Computed values

- MgO(100) (clean surface), surface Mg atom (bonded to 5 O, and to N of the adsorbate; 0.1 Å above the adsorbate-free surface's top heavy atom; Mg-O 2.07 to 2.22 Å, Mg-adsorbate N 2.18 Å; one of 2 alike) beside intact adsorbed W(NtBu)2(NMe2)2, 0.57 nm⁻² coverage: PBEsol ΔSCF on r²SCAN+rVV10 geometries (remark: its lab check passed, but had no case like this) core-level Mg 2p3/2 binding-energy shift (relative to the substrate's own line) 0.14 eV